Simulation summary

Formula  Space group  Method  Electron effective mass [electron masses]
SnGe2SiTe8  P-4  DFT-PBEsol  0.43
Zn3MgSe2STe  Pm, #6  r2SCAN+D3(BJ)  0.18
GaIn5As2P4  C2, #5  GAM  0.04
As4Se4I3Br  Cm, #8  r2SCAN+D3(BJ)  0.25